Simulation summary

Within r2SCAN+rVV10, Ag₄Cu₄BiSb₃ (P-43m, cubic) (remark: doubtful: it includes the strain energy of another functional's geometry) is found to have an enthalpy of mixing ΔH_mix from the F-43m end members AgCuSb and AgCuBi of 0.415 meV/atom.